Calculated properties

[HSE06 ΔSCF on r2SCAN+rVV10 geometries] dehydrated amorphous SiO2 with strained, exposed Si sites and 1.4 free OH/nm², surface Si atom (bonded to 4 O, and to F of the adsorbate; 1.5 Å below the adsorbate-free surface's top heavy atom) beside intact adsorbed HfF4, adsorbed at an areal density of 0.69/nm² (remark: its lab check passed, but had no case like this; one small patch, and a learned potential made the glass; the surface is metastable, as it has a lower form; partly dissociated, with a bond stretched by over 18%; at best metastable, as a reacted form is lower): core-level Si 2p3/2 binding energy (from the vacuum level of the adsorbate-free surface, calibrated to one measured line) = 110.12 eV, core-level Si 2p3/2 binding-energy shift (relative to the substrate's own line) = 1.27 eV
[HSE06 hybrid DFT] monoclinic IGZO (InGaZnO4) (space group P2/m), Rh_Ga defect, cation-ordered cell, M = 2 μB at charge 0, M = 1 μB at charge -1 (remark: such energies were too low in their lab check): vertical photoionization energy (electron release from charge -1) = 1.10 eV, vertical emission energy if radiative (hole capture at charge -1) = 1.92 eV
[RPBE + defect scattering theory] cubic nickel monoaluminide (NiAl) (space group Pm-3m), Mg_Al defect (remark: not checked against measurements): residual resistivity in the dilute limit = 0.776 μΩ cm per at.%
[DFT-LDA] antipolar o-Hf0.5Zr0.5O2 (Pbca) with 3.12% Ca cation substitution compensated by 1.56% vacancies on the O sublattice, unstressed, disorder represented by a single Zr16Hf15CaO63 quasirandom cell (remark: not checked against measurements): energy relative to the polar Pca21 phase = -13.4 meV per formula unit
[ωB97M-V//ωB97X-D3(BJ)] electron ionization of gaseous ZrF with loss of a neutral fluorine atom to leave Zr⁺ + 2e⁻ (remark: not checked against measurements; a ground state's spin is unsure; an atom's spin-orbit lowering may be too small): thermochemical threshold energy at 0 K = 12.92 eV
[DD-r2SCAN] zinc-blende silicon carbide, B_C–H_i pair, lowest formation energy configuration for each q (remark: not checked against measurements): relaxation volume (charge +1, Fermi level at the valence band top) = 6.1 Å³, relaxation volume (charge +1, Fermi level at the conduction band bottom) = 5.8 Å³, slope of the formation energy with tensile biaxial strain in the (001) plane (charge +1, Fermi level at the valence band top, minimum over orientations) = -128 meV/%, slope of the formation energy with tensile biaxial strain in the (001) plane (charge +1, Fermi level at the valence band top, maximum over orientations) = -117 meV/%, slope of the formation energy with tensile strain under uniaxial stress along [110] (charge +1, Fermi level at the valence band top, minimum over orientations) = -117 meV/%, slope of the formation energy with tensile strain under uniaxial stress along [110] (charge +1, Fermi level at the valence band top, maximum over orientations) = -19 meV/%
[PBEsol on r2SCAN geometries] amorphous Al2O3 between TiN(001) electrodes with 5.2 more O per nm², mean line of the regular Ti atoms inside the electrode in a stack (remark: one small model of the interface; the stack has a lower, rebuilt form): standard deviation over atoms of the initial-state Ti 2p shift = 0.03 eV
[r2SCAN meta-GGA] Σ75 (7-51)[11-2] symmetric tilt grain boundary in rock-salt TiC (remark: not checked against measurements): work of separation to the crystal's plain, relaxed faces = 5.13 J/m², work of cleaving the perfect crystal on the boundary's planes = 7.50 J/m²
[rev-vdW-DF2 on r2SCAN+rVV10 geometries] amorphous Si36F8O68 representing fluorosilicate glass (SiOF) with 7 at.% F, one Xe atom, bottleneck site of one supercell, within a ring formed by 11 Si and 11 O atoms, centred 1.55 Å from the closest atom of the undistorted network, shortest contact Xe···F = 2.80 Å (remark: not checked against measurements; the glass is a bond-switching model): barrier to permeation (highest point of the easiest path through the glass, relative to the free gas) = 2.17 eV, barrier to diffusion (highest point of the easiest path through the glass, relative to the lowest site) = 2.39 eV
[PBEsol ΔSCF on r2SCAN+rVV10 geometries] Mo(110)-(2×1)-O (θ = 1/2, 3-fold hollow sites), O atom (bonded to C and Hf, and to 2 Mo of the surface) of intact adsorbed Hf(OMe)4, adsorbed at an areal density of 0.89/nm² (remark: its lab check passed, but had no case like this): core-level O 1s binding energy (from the Fermi level, calibrated to one measured line) = 531.60 eV
[PBEsol ΔSCF on r2SCAN+rVV10 geometries] NH2/NH-terminated β-Si3N4(0001) with 6.0 NH2 nm⁻² and 6.0 NH nm⁻², C atom (bonded to 3 H and In; one of 3 alike) of intact adsorbed InMe3, adsorbed at an areal density of 0.67/nm² (remark: not checked against measurements): core-level C 1s binding-energy shift (relative to C bonded to 3 H and In in gaseous InMe3) = -2.20 eV
[HSE06 on r2SCAN+rVV10 geometries] a free-standing (110) film of 8 cation layers cut from cubic (Fm-3m) HfO2, bare (remark: not checked against measurements; the film left that phase as it relaxed, and what it became depends on the search; the k-mesh can miss a band edge): ionisation energy (mean of both faces) = 6.25 eV, electron affinity (mean of both faces) = 1.26 eV, theoretical band gap (counting any surface states) = 4.99 eV
[ωB97M-V/SMD//B3LYP-D4] the aqueous cleavage of the Si-N bond of SiF3-NHSiH3 (a cluster model of silicon nitride) by water (helped by ethylenediamine), 3 further explicit waters, etchant at 1 mol/L, associative path (remark: this method missed its lab check; in ωB97M-V/SMD it lies below a neighboring minimum, so is no barrier from that side): Gibbs energy of the fourth transition state relative to the separated reactants (H transfer, 25 °C) = -20.4 kJ/mol, Gibbs energy of the fifth transition state relative to the separated reactants (Si-N breaks, 25 °C) = -20.5 kJ/mol
[scalar-relativistic MP2] Ar–Ta pair (neutral atoms, isolated), lowest state found, head-on (180° c.m. scattering), c.m. energies (remark: not checked against measurements): distance of closest approach (at 300 eV) = 0.832 Å, distance of closest approach (at 1000 eV) = 0.594 Å, distance of closest approach (at 3000 eV) = 0.4221 Å
[RPBE//rev-vdW-DF2] CCHCHCHCH(C)O* + O* -> CCHCCHCH(C)O* + OH* on Ru (10-15) (remark: a much lower path may exist): activation barrier from the separately adsorbed reactants = 2.22 eV
[a collision-limit estimate on ωB97M-V//PBE0-D3(BJ)] gas-phase reaction SnMe2 → SnMe + Me (remark: not checked against measurements; spin-orbit coupling is treated only roughly): log10 of an upper bound on the high-pressure rate constant in s⁻¹ (200 °C) = -8.3, log10 of an upper bound on the high-pressure rate constant in s⁻¹ (300 °C) = -3.8, log10 of an upper bound on the high-pressure rate constant in s⁻¹ (400 °C) = -0.7
[r2SCAN meta-GGA] an interstitial O2 molecule in amorphous In-Zn oxide (In:Zn = 1:1), charge -2, as a peroxide ion, with O bonded to In at 2.20 Å, Zn at 2.21 Å, and O bonded to In at 2.17 Å, In at 2.37 Å (remark: a learned potential made the glass; in a larger cell the conduction band may take its electrons): O-O bond length = 1.490 Å, highest harmonic wavenumber of the defect's atoms, with the host held = 823 cm-1, mean Bader charge of that O = -0.71 e
[r2SCAN + Boltzmann transport] tetragonal AlZr2 (space group I4/mcm) (remark: this method missed its lab check; the mean free path is too short for Boltzmann transport to be reliable): phonon-limited resistivity at 295 K (along a) = 52.2 μΩ cm, phonon-limited resistivity at 295 K (along c) = 31.8 μΩ cm, phonon-limited resistivity at 295 K (averaged over directions) = 43.0 μΩ cm
[HISS] an O vacancy with added 2 H near the interface of amorphous Al2O3 on amorphous In3GaZn2O8, 2.6 Å into the amorphous In3GaZn2O8 from interface 1 (remark: one site in one model; a metastable level in HSE06; the passivant doesn't stay bonded at the defect; includes a wider rearrangement of the stack; the same calculation in HSE06 missed its lab check): transition level above valence band of amorphous In3GaZn2O8 (+3/+2) = 2.15 eV
[PBEsol on HSE06 geometries] diamond cubic silicon, C_i–O_i pair, charge +1, spin 1/2, about Cs symmetry, nucleus: Si with 4 Si at 2.32 to 2.36 Å, 3.42 Å from the atom with the most spin, mean of 2 alike (remark: sensitive to the k-mesh; rough, as it's sensitive to the k-mesh; the isotropic part lacks core polarization): isotropic ²⁹Si hyperfine coupling a = -11.7 MHz, axial ²⁹Si hyperfine coupling b (A∥ = a + 2b) = -3.65 MHz
[ωB97M-V//ωB97X-D3(BJ)] gas-phase dissociative ionization e⁻ + BMeI → BMe⁺ + I + 2 e⁻ (remark: not checked against measurements): thermochemical threshold energy at 0 K = 11.06 eV
[r2SCAN meta-GGA] InP:Bi (F-43m, N_Bi = 6.1×10²⁰ cm⁻³, 3.12% of P sites), periodic impurity array (q = 0), undoped r2SCAN+rVV10 latt. params., w/o SOC (remark: not checked against measurements): shift of the valence band edge on doping (aligned at the host's cores) = 0.114 eV, spectral weight kept by the valence band edge = 88 %, share of the valence band edge on Bi = 9.5 %, shift of the conduction band edge on doping (aligned at the host's cores) = 0.012 eV, spectral weight kept by the conduction band edge = 97 %, share of the conduction band edge on Bi = 0.8 %
[r2SCAN + Landauer transport] BCC Mo(110)/BCC Mo(110) contact with a cubic (B1) TaC(001) interlayer 4 atomic layers thick, written from the bottom layer up, lattice-matched with 7:5:7 surface cells, strains up to 0.8%, close-packed rows misoriented by 9° at the lower interface and 9° at the upper (remark: this method missed its lab check on sharp joins of pure metals; an idealized interface): specific resistance = 2.68 fΩ m², mean electron reflection probability = 75.6 %, Landauer conductance per area = 0.2820 ×10¹⁵ S/m²
[r2SCAN meta-GGA] a-InGaZnO (In:Ga:Zn = 3:1:2), Zn atom (bonded to 4 O at 1.96 to 2.03 Å), melt-quench model no. 5, without defects (remark: such values missed their lab check; a learned potential made the glass): quadrupole coupling C_Q of ⁶⁷Zn = -4.6 MHz, field-gradient asymmetry η = 0.58